Task: estimate the PW91 result for AlB$_{2}$P$_{3}$ (P3m1, no. 156) (uniaxial strain ε = +0.5% along [0001]).
Answer: calculated smallest direct gap 1.458 eV